Computed values

Q: What does r2SCAN+rVV10 with HSE06 band edges give for I on S's site in 2H-WS2 in P63/mmc (remark: this method missed its lab check)?
A: The (1+/0) defect level above the top of the valence band is 1.18 eV and the donor ionization energy (1+/0) is 0.41 eV.

Q: What does HSE06 (partly with r2SCAN force constants) + T-matrix and Boltzmann transport give for lanthanum on the zinc site (LaZn) in rhombohedral GaInZnO4 in R3m (ordered model, q = +1, n_def = 1×10²⁰ cm⁻³, without phonon-carrier scattering) (remark: the same calculation in r2SCAN missed its lab check on dopants that give free carriers; the real, disordered material conducts heat much less well)?
A: The mean rate of pure mass-difference scattering of phonons by defects at 0.5 THz is 0.0063 ns⁻¹, the mean rate of pure mass-difference scattering of phonons by defects at 1 THz is 0.12 ns⁻¹, the mean rate of pure mass-difference scattering of phonons by defects at 1.5 THz is 0.84 ns⁻¹, the mean rate of pure mass-difference scattering of phonons by defects at 2 THz is 5.5 ns⁻¹, the mean rate of pure mass-difference scattering of phonons by defects at 3 THz is 35 ns⁻¹ and the mean rate of pure mass-difference scattering of phonons by defects at 4 THz is 45 ns⁻¹.

Q: What does r2SCAN+rVV10 give for the band of the antisymmetric N-H stretch of hydrogen-bonded NH2 bonded to Si (one mode per cell) at the reacting site before the step N-MoF5* + N2H4 → N-MoF4(NHNH2)* + HF (earlier: MoF6 binds at N-H and loses F as HF; one surface proton had also moved) on β-Si3N4(0001) with 6.0 NH2 and 6.0 NH per nm² (1.5 nm² cell)?
A: The average length of the bonds undergoing the stretching vibration is 1.013 angstrom, the axial component of the bond's Cartesian interatomic force constant is 41.2 eV/Å² and the hydrogen-to-nitrogen distance in the hydrogen bond is 2.18 angstrom.

Q: What does r2SCAN+rVV10//rev-vdW-DF2 give for SiH2N(C(CH3)(NCH3))(CH3)* → SiHN(C(CH3)(NCH3))(CH3)* + H* on the Si-terminated NiSi2(111) surface (remark: not checked against measurements)?
A: The ΔE_rxn (species adsorbed separately) is -0.15 eV.